First-principles data

According to RPBE, a single Mo adatom on one layer of pseudomorphic Ru on Rh(111) (remark: not checked against measurements; the added element's arrangement is assumed) has a hopping diffusion barrier in the easiest direction of 0.455 eV.

At the r²SCAN+rVV10 level, a single Pd adatom on 1 ML pseudomorphic Pd/Ru(0001) (remark: not checked against measurements; the added element's arrangement is assumed) shows a hopping diffusion barrier in the easiest direction of 0.088 eV.

At the PBEsol level, a single Co adatom on uncoated GaAs(110) (remark: the same calculation in r2SCAN+rVV10 missed its lab check on barriers; it lies within the top layers, so is no ordinary adatom; assumes that the spin changes freely along the path) shows a hopping diffusion barrier in the easiest direction of 0.670 eV and a hopping diffusion barrier in the second easiest direction of 2.026 eV.

According to PBEsol, a single ruthenium adatom on W(110) whose surface layer is a quarter Zn (remark: not checked against measurements; the added element's arrangement is assumed) has a hopping diffusion barrier in the easiest direction of 1.491 eV.